Calculated properties

Calculations on dichlorodimethylsilane adsorbed on pristine W(110) (1.13 nm² cell) with r2SCAN+rVV10 yield a d_min(Cl_molecule–W_surface) of 2.73 Å and a total Bader charge of the adsorbed molecule of -0.06 e.